Task: estimate the r2SCAN+D3(BJ) result for InSbTe₂ (P4/mmm, no. 123).
Answer: volume per atom 30.1 Å^3/atom